With RPA@r2SCAN, we obtain for Ce2Rh [No. 166] (remark: doubtful: it includes the strain energy of another functional's geometry) a formation energy of -0.29 eV per atom.
With DFT-LDA, we obtain for Ga3AlSbP3 [No. 6] (remark: doubtful: it includes the strain energy of another functional's geometry) a formation energy of -0.33 eV per atom.
With GGA-PBEsol, we obtain for ScTaP2 [No. 123] a formation energy of -1.06 eV per atom.
Calculations on Ti4Cr [No. 87] with vdW-DF-C09 (remark: doubtful: it includes the strain energy of another functional's geometry) yield a formation energy of 0.02 eV per atom.
Calculations on GaGePb [No. 166] with GGA-PBEsol yield a formation energy of 0.24 eV per atom.
Calculations on YWO4 [No. 65] with mBEEF (remark: doubtful: it includes the strain energy of another functional's geometry) yield a formation energy of -2.81 eV per atom.
With GGA-PBEsol, we obtain for TaCuGa2 [No. 123] a formation energy of -0.21 eV per atom.
Calculations on Zr3RuCd2 [No. 123] with DFT-LDA yield a formation energy of -0.29 eV per atom.
Calculations on InAl2NSb2 [No. 8] with HSE yield a formation energy of -0.27 eV per atom.
Calculations on Cd2Hg3Zn3S8 [No. 156] with PET-MAD-S 1.6 (machine-learned potential) yield a formation energy of -0.64 eV per atom.
With MACE-MPA-0 (machine-learned potential), we obtain for ScCoAl5 [No. 123] a formation energy of -0.49 eV per atom.
With HSE, we obtain for MnIn [P6/mmm] a formation energy of 0.05 eV per atom.
With WC, we obtain for MgLa2TiO6 [C2/m] (remark: doubtful: it includes the strain energy of another functional's geometry) a formation energy of -3.35 eV per atom.
Calculations on HfTiZrSn [No. 99] with SOGGA yield a formation energy of -0.29 eV per atom.
With GGA-PBEsol, we obtain for Sc3Ir2Ni [Cmmm] a formation energy of -0.84 eV per atom.
With GGA-PBEsol, we obtain for LiNbRhIn [No. 216] a formation energy of -0.39 eV per atom.
With MS1, we obtain for CaLuNi2As2 [No. 164] (remark: doubtful: it includes the strain energy of another functional's geometry) a formation energy of -0.92 eV per atom.
Calculations on Lu2Sn [P63/mmc] with r2SCAN+SOC yield a formation energy of -0.53 eV per atom.
Experimentally, AuSn (NiAs type, P63/mmc) has a formation enthalpy of -30.1 kJ/mol (298 K). With LAK, we obtain for AuSn [No. 221] (remark: doubtful: it includes the strain energy of another functional's geometry) a formation energy of 0.22 eV per atom.
With DFT-LDA, we obtain for Ba2Ir2RhAuB4 [No. 21] a formation energy of -0.31 eV per atom.
With r²SCAN, we obtain for In3NSb2 [I-4m2] a formation energy of 0.11 eV per atom.
Calculations on Sr2MgAg [No. 99] with PET-OMAD-S (machine-learned potential) yield a formation energy of -0.09 eV per atom.
With GGA-PBEsol, we obtain for Ti3TaAl2C2 [P3m1] a formation energy of -0.74 eV per atom.
Calculations on CoNiPd [No. 44] with MACE-MPA-0 (machine-learned potential) yield a formation energy of 0.05 eV per atom.
Calculations on Nb2CuSi2 [No. 71] with MACE-MPA-0 (machine-learned potential) yield a formation energy of -0.53 eV per atom.
With DFT-LDA, we obtain for NaKTe [No. 189] (remark: doubtful: it includes the strain energy of another functional's geometry) a formation energy of -0.92 eV per atom.
Calculations on V2RhC [No. 194] with AM05 (remark: doubtful: it includes the strain energy of another functional's geometry) yield a formation energy of -0.54 eV per atom.
With MS2, we obtain for Ta2TiAl9 [No. 69] (remark: doubtful: it includes the strain energy of another functional's geometry) a formation energy of -0.35 eV per atom.
With r²SCAN, we obtain for MgCdSeS [No. 1] a formation energy of -1.12 eV per atom.
With DFT-LDA, we obtain for LiInSe2 [No. 141] (remark: doubtful: it includes the strain energy of another functional's geometry) a formation energy of -0.78 eV per atom.
With mBEEF, we obtain for TiVGe [No. 189] a formation energy of -0.57 eV per atom.
With PET-OMat-S (machine-learned potential), we obtain for ScNiMg [No. 189] a formation energy of -0.28 eV per atom.